A neodymium-on-rubidium antisite in beta-RbNdMo2O8 was studied in r2SCAN with HSE06 band edges, where its emission bandwidth at 300 K for hole capture by a center of charge +1 equals 0.52 eV.
A (001)-oriented surface of NbSbF10 (space group P-1, #2) (outermost layer F, subsurface F, from the bulk band edges) was studied in r2SCAN+rVV10, where its electron affinity equals 5.65 eV.
Within r2SCAN+rVV10 with HSE06 band edges, N on O's site in C8H8O2 (space group P21/c) (site 4e at 0.24 0.72 0.47) is found to have a no-phonon line energy for hole trapping by the defect in charge state -1 of 2.06 eV, a structural relaxation energy after a defect of charge -1 captures a hole of 0.76 eV, an avg. phonon energy (h⁺ capture at q = -1) of 57 meV, a classical NMP hole-capture barrier (initial charge state -1) of 0.56 eV, a PL band maximum ħω_max for radiative capture of a VBM hole in charge state -1 of 1.30 eV and an emission bandwidth at 300 K for hole capture by a center of charge -1 of 0.55 eV.
Within HSE06, substitutional chlorine on the sulfur site next to a missing molybdenum atom in molybdenite (MoS2) (space group P63/mmc, #194) (remark: Cl_S–v_Mo(-3) may not be converged; shallow levels aren't counted) is found to have a most negative thermodynamically stable charge state of -3 e.